First-principles data

DFT-LDA run on perovskite-type SrZrO₃ with 2 Nd and 1 vacancy, both on the Sr sublattice, per 8 formula units, lowest arrangement found, stress-free, space group Pm, pseudocubic axes a ≤ b ≤ c, single domain at 0 K and fixed strain (remark: the same calculation in r2SCAN+rVV10 missed its lab check) finished: mean zero-frequency dielectric permittivity ε(0) = 27.8, static κ along the a axis = 29.7, static permittivity εb = 27.9, static dielectric constant along c = 25.8
HSE06 hybrid DFT run on monoclinic (P21/c) Hf0.5Zr0.5O2 with Sr on 3.12% of the cation sites and W on 3.12% of the cation sites, stress-free, one quasi-random Hf15Zr15SrWO64 cell finished: mean static k value at fixed strain = 19.1, minimum principal value of the static relative permittivity tensor at fixed strain = 15.8, intermediate principal low-frequency dielectric constant at constant strain, ionic plus electronic = 19.8, largest principal static dielectric constant at fixed strain = 21.7
HSE06 hybrid DFT run on tetragonal (P42/nmc) HfO2 with Ba on 3.12% of the cation sites and Ta on 6.25% of the cation sites, stress-free, one quasi-random Hf29Ta2BaO64 cell (remark: the same calculation in r2SCAN+rVV10 missed its lab check; the tetragonal cell is distorted, and is tetragonal only on average) finished: mean static k value at fixed strain = 29.3, minimum principal value of the static relative permittivity tensor at fixed strain = 22.7, intermediate principal low-frequency dielectric constant at constant strain, ionic plus electronic = 30.7, largest principal static dielectric constant at fixed strain = 34.4
r2SCAN+rVV10 run on polar orthorhombic (Pca21) HfO2 with Sn on 6.25% of the cation sites, (001) film at 0% biaxial strain, one quasi-random Hf30Sn2O64 cell (remark: not checked against measurements) finished: mean static k value at fixed strain = 20.9, low-frequency dielectric constant along the growth direction at constant strain = 21.8, ε∞ (mean) = 4.73, static dielectric constant along the long a axis at fixed strain = 18.4, εb at fixed strain (static) = 22.4, ε33^S (static, polar axis c) = 21.8
DFT-LDA run on Ruddlesden-Popper Sr₄Ti₃O₁₀ supercell (2 f.u.) in which Ba replaces 4 of the Sr atoms, lowest arrangement found, stress-free, space group I4/mmm, the ideal Ruddlesden-Popper cell's axes a ≤ b, single domain at 0 K and fixed strain (remark: the same calculation in r2SCAN+rVV10 missed its lab check; a very soft mode makes the permittivity uncertain along one axis; functionals disagree over twofold along one direction; functionals disagree on whether it's polar) finished: mean zero-frequency dielectric permittivity ε(0) = 451, static κ along the a axis = 660, static permittivity εb = 660, static dielectric constant along c = 41.4
HSE06 hybrid DFT run on polar orthorhombic (Pca21) HfO2 with Y on 3.12% of the cation sites and V on 3.12% of the cation sites, stress-free, one quasi-random Hf30YVO64 cell finished: mean static k value at fixed strain = 23.3, static dielectric constant along the long a axis at fixed strain = 19.9, εb at fixed strain (static) = 25.4, ε33^S (static, polar axis c) = 24.5
DFT-LDA run on polar orthorhombic (Pca21) Hf0.5Zr0.5O2 with Al on 6.25% of the cation sites and Cl on 3.12% of the anion sites, stress-free, one quasi-random Hf15Zr15Al2O62Cl2 cell finished: mean static k value at fixed strain = 23.5, static dielectric constant along the long a axis at fixed strain = 19.3, εb at fixed strain (static) = 25.3, ε33^S (static, polar axis c) = 25.8
GGA-PBEsol run on polar orthorhombic Hf₀.₅Zr₀.₅O₂ (space group 29) with cation-site K at 6.25% and compensating O vacancies on 4.69% of the O sublattice, stress-free, one quasi-random Hf15Zr15K2O61 cell (remark: a more distorted form of the stress-free polar phase is lower) finished: mean static k value at fixed strain = 23.4, static dielectric constant along the long a axis at fixed strain = 21.3, εb at fixed strain (static) = 24.3, ε33^S (static, polar axis c) = 24.7
DFT-LDA run on ZrO₂:Pr (12.5 cat%) in the monoclinic P21/c phase with compensating V_O on 3.12% of sites, stress-free, one quasi-random Zr28Pr4O62 cell finished: mean static k value at fixed strain = 19.8, minimum principal value of the static relative permittivity tensor at fixed strain = 16.9, intermediate principal low-frequency dielectric constant at constant strain, ionic plus electronic = 20.4, largest principal static dielectric constant at fixed strain = 22.1
r2SCAN meta-GGA run on P21/c-phase Hf₀.₅Zr₀.₅O₂ with 3.12% of the cation sites taken by Al and 1.56% of the anion sites taken by H, stress-free, one quasi-random Zr16Hf15AlO63H cell finished: mean static k value at fixed strain = 18.4, minimum principal value of the static relative permittivity tensor at fixed strain = 15.3, intermediate principal low-frequency dielectric constant at constant strain, ionic plus electronic = 19.2, largest principal static dielectric constant at fixed strain = 20.7
r2SCAN+rVV10 with PBEsol's Born charges and ε∞ run on anatase-phase TiO₂ with tungsten substituting for 2 of the titanium atoms and 1 titanium vacancy in 16 formula units, lowest arrangement found, stress-free, space group C2, the ideal anatase cell's axes a ≤ b, single domain at 0 K and fixed strain (remark: this method missed its lab check) finished: mean zero-frequency dielectric permittivity ε(0) = 45.8, static κ along the a axis = 57.0, static permittivity εb = 57.0, static dielectric constant along c = 23.6
GGA-PBEsol run on polar orthorhombic Hf₀.₇₅Zr₀.₂₅O₂ (space group 29) with cation-site Gd at 12.5% and compensating O vacancies on 3.12% of the O sublattice, stress-free, one quasi-random Hf21Zr7Gd4O62 cell finished: mean static k value at fixed strain = 24.5, static dielectric constant along the long a axis at fixed strain = 21.2, εb at fixed strain (static) = 25.0, ε33^S (static, polar axis c) = 27.3
GGA-PBEsol run on Sr₅Ti₄O₁₃ in the Ruddlesden-Popper structure, (001) film clamped to the lattice of LaNiO3, space group Ccce, the ideal Ruddlesden-Popper cell's axes a ≤ b, single domain at 0 K and fixed strain (remark: the same calculation in r2SCAN+rVV10 missed its lab check) finished: mean zero-frequency dielectric permittivity ε(0) = 92.7, static out-of-plane permittivity = 87.6, static κ along the a axis = 95.2, static permittivity εb = 95.2, static dielectric constant along c = 87.6
HSE06 hybrid DFT run on Ba,Ta-codoped polar orthorhombic ZrO₂ (Pca2₁) with 6.25% Ba and 12.5% Ta on the cation sites, stress-free, one quasi-random Zr26Ta4Ba2O64 cell finished: mean static k value at fixed strain = 28.9, static dielectric constant along the long a axis at fixed strain = 24.2, εb at fixed strain (static) = 32.1, ε33^S (static, polar axis c) = 30.5
DFT-LDA run on P21/c Hf₀.₅Zr₀.₅O₂ with S substituting for 1.56% of the anions, stress-free, one quasi-random Hf16Zr16O63S cell finished: mean static k value at fixed strain = 19.2, minimum principal value of the static relative permittivity tensor at fixed strain = 15.6, intermediate principal low-frequency dielectric constant at constant strain, ionic plus electronic = 19.8, largest principal static dielectric constant at fixed strain = 22.0